Calculated properties

At the vdW-DF-C09 level, ScBi$_2$FeO$_6$ (scandium bismuth iron oxide) [R$\bar{3}$] (remark: doubtful) shows a hole mass (harmonic mean over directions) of 1.743 m_e.

At the HSE06 level, GdSn3 [P4/mmm] (-1.5% uniaxial strain along [110]) shows a density of states within about 0.4 eV of the Fermi level of 0.403 states/eV per atom and a largest spin moment on one atom of 7.188 μB.

According to HSE06, Cu6MgGe [Cmmm] (P4/mmm order) has a density of states within about 0.4 eV of the Fermi level of 0.220 states/eV per atom.

At the r2SCAN level, InAg$_2$SbSe$_4$ [I$\bar{4}$m2] ((001) in-plane biaxial strain of -0.5%) shows a strain normal to the (001) plane of 0.462 %.

According to DD-PBE0, LiCaCl$_3$ (lithium calcium chloride) [Cmc2$_1$] has a calculated smallest direct gap of 8.265 eV.

According to PBEsol, NbCu$_4$ intermetallic [I4/m] (remark: without LO-TO splitting) has a top optical phonon of 249 cm⁻¹.

At the r2SCAN level, CaBiAsO6 [P312] shows a hole mass (harmonic mean over directions) of 3.891 m_e.

According to PBEsol+DMFT, SrNiMnGe$_2$ (strontium nickel manganese germanide) [I$\bar{4}$m2] ((110) in-plane biaxial strain of -1%) has a largest lasting moment of a d shell in the paramagnet of 2.427 μB and a largest instantaneous moment of a d shell of 2.921 μB.

At the optB86b-vdW level, Lu$_2$SiSe [R$\bar{3}$m] shows a density of states within about 0.2 eV of the Fermi level of 0.212 states/eV per atom and a mean Fermi velocity of 5.201 10⁵ m/s.

According to r2SCAN, GaIn$_3$Te$_3$Se [Cm] (+1.5% axial strain in the [010] direction) has a density of states within about 0.2 eV of the Fermi level of 0.394 states/eV per atom, an energy relative to the unstrained cell of 0.832 meV/atom and a uniaxial stress, positive in tension of 0.665 GPa.

At the mBEEF level, Ta3NbMo4 [P4/mmm] shows a volume of 16.2 Å³ per atom.

At the HLE17 level, Na2GeI4 [I4/mmm] shows a calculated band gap of 1.37 eV.